DFT results

Q: What does DFT-LDA give for InGaSSe (space group #187) (remark: without LO-TO splitting)?
A: The highest-frequency Γ mode without LO–TO splitting is 327 cm⁻¹.